Simulation summary

At the optB88-vdW//rev-vdW-DF2 level, the iridium (100) surface with adsorbed SiF (1.19 nm² cell) shows an integral formation energy per adsorbate at 11.8 nm⁻² coverage, vs. HF(g), SiH<sub>4</sub>(g) and H<sub>2</sub>(g) of -3.18 eV.
According to r2SCAN+rVV10//rev-vdW-DF2, the reaction Al(C2H5)3(g) + 1/3 [CuI]3(g) → Cu(s) + Al(C2H5)2I(g) + 1/2 C2H4(g) + 1/2 C2H6(g) (remark: this method missed its lab check, putting depositions too far uphill) has a free energy of reaction, ΔG<sub>r</sub>, at 200 °C and a partial pressure of 1 bar for each gas of -1.41 eV, a free energy of reaction, ΔG<sub>r</sub>, at 300 °C and a partial pressure of 1 bar for each gas of -1.48 eV and a free energy of reaction, ΔG<sub>r</sub>, at 400 °C and a partial pressure of 1 bar for each gas of -1.54 eV.
At the PBEsol + Landauer transport level, boron as an impurity at the Σ = 11 (113) symmetrical tilt boundary about [1-10] in b.c.c. tungsten (interstitial, 3.0 solute atoms per nm²) (remark: the same calculation in r2SCAN missed its lab check on pure metals' clean boundaries; the functionals differ widely on the added resistance; may not be converged) shows a change in specific resistance relative to the clean grain boundary of 0.050 fΩ m², a specific resistance of 1.30 fΩ m², a 1 − T̄ (T̄ = mean electron transmission probability) of 54.9 % and a conductance per area from the Landauer formula of 0.4238 ×10¹⁵ S/m².
At the DFT-HSE06 level, a Si vacancy near the interface of pseudomorphic Si on Si<sub>0.75</sub>Ge<sub>0.25</sub>(001) (7.4 Å into the Si from interface 1, at a site bonded to 4 Si) (remark: one site in one model) shows a net spin polarization N↑ − N↓ in charge state +2 of 0.00 μ_B and a d<sub>min</sub>(Si–Si) across the vacancy, q = +2 of 3.95 Å.
At the LAK on r2SCAN geometries level, lanthanum-doped β-Ga<sub>2</sub>O<sub>3</sub> (C2/m) at a doping level of 6.3×10²⁰ cm⁻³ (1.67% of the gallium sites) (periodic array of neutral dopants, site beside 6 O, at the undoped r2SCAN lattice, no spin-orbit coupling) (remark: not checked against measurements) shows a theoretical undoped host band gap of 3.245 eV.
According to harmonic transition-state theory on rev-vdW-DF2, the surface reaction CH<sub>3</sub>N(CH<sub>2</sub>)CH<sub>2</sub>* → CH<sub>3</sub>NCH<sub>2</sub>* + CH<sub>2</sub>* on θ-phase CuAl<sub>2</sub>(101) (Al/Cu termination) (remark: this method missed its lab check on barriers) has a 200 °C forward rate constant, log10(k/s⁻¹) of 2.3, a 300 °C forward rate constant, log10(k/s⁻¹) of 4.3, a 400 °C forward rate constant, log10(k/s⁻¹) of 5.8 and a base-10 logarithm of the per-site reverse rate constant in s⁻¹ at 300 °C and unit coverages of 0.5.
According to r2SCAN + T-matrix and Boltzmann transport, Ti<sub>i</sub> in cubic boron arsenide (charge +1, 3 unpaired electrons, no free-carrier scattering, 1e20 defects/cm³) (remark: this method missed its lab check on dopants that give free carriers; leaves out scattering by the defect's spin or reorientation) has a lattice thermal conductivity suppression (1 − κ<sub>L</sub>/κ<sub>L</sub>,0) at 300 K of 91 % and an additional thermal resistivity at 300 K of 7.1 m K/kW.
At the DFT-PBEsol level, the band of the Mo-Cl stretch of Cl bonded to Mo (one mode per cell) at the reacting site after the step Si-H* + MoOCl4 → Si-MoOCl3* + HCl on Si(100)-(2×1), with one H on each dimer atom (1.2 nm² cell) (remark: the product may have lower forms) shows an average bond length for the stretching mode of 2.273 Å.
According to LC-ωPBE-D3(BJ)/SMD//B3LYP-D4, the aqueous cleavage of the Si-H bond of Si(SiH3)2F-H (a cluster model of silicon) by acid hydrolysis with H3O⁺ (3 further explicit waters, etchant at 1 mol/L, associative path) (remark: this method missed its lab check; no saddle was found, so a constrained structure stands in for it; probably too high, as the hydronium must stay beside the bond) has a first transition-state free energy referenced to the reactants at infinite separation (silicon–oxygen bond formation, 25 °C) of 75.7 kJ mol⁻¹.
At the ωB97M-V//r2SCAN+rVV10 level, MoO<sub>2</sub>Cl<sub>2</sub>/Ge(100)-(2×1) with SH and H on opposite ends of each dimer and every SH on the same side of the row (coverage 0.78 per nm², intact) (remark: not checked against measurements) shows a binding energy to the surface (negative if bound) of -0.65 eV.
According to r2SCAN ΔSCF on r2SCAN+rVV10 geometries, a surface Hf atom (bonded to 4 O and 2 F, and to Cl of the adsorbate; 1.0 Å below the adsorbate-free surface's top heavy atom; Hf-O 1.93 to 2.24 Å, Hf-F 2.09 to 2.12 Å, Hf-adsorbate Cl 2.97 Å) beside intact adsorbed AlCl3 on fluorinated (001)-oriented m-HfO<sub>2</sub> slab with 7.6 bridge-bonded F atoms per nm² (coverage 0.95 per nm²) (remark: its lab check passed, but had no case like this; one of several forms of this termination; the surface is metastable, as it has a lower form; its calibration, in a metal, may not carry over; less sure for a transition metal in a compound) has a Hf 4f7/2 binding energy (referenced to the vacuum level of the adsorbate-free surface, calibrated to one measured line) of 22.75 eV.
At the r2SCAN molecular dynamics level, one impact of a neutral 25 eV Ar atom on free monolayer of h-BN (incident along the normal, on a line that passes 0.71 Å from B at the top and 0.73 Å from N at the top, slab at 0 K, depths below the host's highest atom, negative above it) (remark: one trajectory, not a mean) shows a projectile kinetic energy E<sub>k</sub> at time 81.5 fs of 0.76 eV and a projectile kinetic energy E<sub>k</sub> at time 110.1 fs of 1.09 eV.
At the DD-r2SCAN level, Ge on Zn's site in zinc-blende ZnSe (F-43m) (in its lowest form at each charge) (remark: not checked against measurements) shows a diagonal component of the isotropic elastic dipole tensor, P<sub>11</sub> = P<sub>22</sub> = P<sub>33</sub> (charge state +2, E<sub>F</sub> at VBM, positive for lattice expansion) of 4.8 eV.
At the DFT-r2SCAN level, a Ga atom (bonded to 4 O at 1.88 to 1.90 Å) in amorphous In-Ga oxide (In:Ga = 1:5) (defect-free, quenched sample 5) (remark: such values missed their lab check; a learned potential made the glass) shows a ⁷¹Ga quadrupole coupling constant (C_Q) of -16.9 MHz and an electric field gradient asymmetry parameter of 0.78.
According to LAK with a full core hole on r2SCAN geometries, an O atom (neighbours Ga at 1.87 Å (which has 4 O), Zn at 1.95 Å (4 O), Zn at 2.24 Å (5 O), In at 2.26 Å (6 O); 2.58 Å from the defect) at an O vacancy (charge +2; the missing O was bonded to 1 In, 1 Ga and 2 Zn; nearest metals Zn at 2.2 Å, Zn at 2.4 Å, Ga at 2.5 Å, In at 2.6 Å and Ga at 3.5 Å) in amorphous InGaZnO4 (1 eV broadening, energy scale calibrated to ZnO's measured peak) (remark: such values missed their lab check; a learned potential made the glass) has an oxygen K-edge XAS onset (0.25 Mb cross-section threshold) of 532.18 eV, a centre of gravity of the oxygen K-edge X-ray absorption spectrum over 528–548 eV of 538.27 eV, a photon energy of the 1st of 2 absorption maxima at the oxygen K edge of 534.0 eV and an O K-edge photoabsorption peak location (no. 2 of 2) of 545.1 eV.
At the ωB97M-V//r2SCAN+rVV10 level, the reaction Hf* + F* + HI(g) → HfI* + HF(g) at a top Hf atom (originally bonded to 6 F) on amorphous-state HfOF<sub>2</sub> (1.39 nm² cell) (remark: not checked against measurements; one site of one small amorphous model) shows a reaction energy of the ligand's uptake of 0.43 eV.